Q: What does mBEEF give for Hf substituting for Ta in TiTaMo2 in P4/mmm (1 in 8)?
A: The density of electronic states g(E) within roughly 0.4 eV on either side of the Fermi level is 1.230 states/eV per atom.

Q: What does BLYP give for a neutral Si interstitial in SrLaSi3 in Cmcm (30-atom cell)?
A: The density of electronic states g(E) within roughly 0.4 eV on either side of the Fermi level is 0.518 states/eV per atom.

Task: estimate the DFT (PBEsol) result for neutral antisite silver on the copper sublattice (next to 2 Ag, 6 Cu and 4 Pd) in Pd<sub>2</sub>AgCu<sub>5</sub> in I4/mmm, #139 (32-atom cell).
Answer: density of electronic states g(E) within roughly 0.4 eV on either side of the Fermi level 0.347 states/eV per atom

Task: estimate the HSE06 hybrid DFT result for neutral antisite niobium on the palladium sublattice (site 2 of 5) in NbPd<sub>14</sub>Au in P4/mmm, #123 (32-atom cell).
Answer: density of electronic states g(E) within roughly 0.4 eV on either side of the Fermi level 0.537 states/eV per atom

Q: What does r²SCAN+SOC give for zinc replacing indium in Ba<sub>3</sub>InO in R-3m, #166 (1 in 7) (remark: doubtful: the average over energy may be far from the value at the Fermi level itself, and can even change the other way)?
A: The density of electronic states g(E) within roughly 0.4 eV on either side of the Fermi level is 0.737 states/eV per atom.

Q: What does r2SCAN meta-GGA give for Co substituting for Ti in rock-salt TiC in Fm-3m (1 in 16)?
A: The density of electronic states g(E) within roughly 0.4 eV on either side of the Fermi level is 0.222 states/eV per atom.

Q: What does HSE12 give for Mo substituting for Si in Ta2Si in I4/mcm (1 in 8)?
A: The density of electronic states g(E) within roughly 0.4 eV on either side of the Fermi level is 0.442 states/eV per atom.

Task: estimate the r²SCAN+SOC result for BaScO3 in Pm-3m.
Answer: density of electronic states g(E) within roughly 0.4 eV on either side of the Fermi level 1.007 states/eV per atom